harmonic transition-state theory on rev-vdW-DF2 run on the reaction MoNI3* → MoNI2* + I* on Mo/N-terminated β-Mo2N(001) (remark: this method missed its lab check on barriers; the program warned about an electronic state) finished: log10 k_fwd (s⁻¹) at 200 °C = 11.9, log10 k_fwd (s⁻¹) at 300 °C = 12.0, log10 k_fwd (s⁻¹) at 400 °C = 12.0, log10(k_rev/s⁻¹) at 300 °C, per site at unit coverages = 7.8
scalar-relativistic Hartree-Fock run on isolated neutral Y–Hg atom pair, lowest-lying state found, measured from the free-atom dissociation limit (remark: not checked against measurements) finished: interatomic potential at 2.4 Å = 2.098 eV, interatomic potential at 2.6 Å = 1.222 eV, interatomic potential at 2.8 Å = 0.714 eV, interatomic potential at 3 Å = 0.426 eV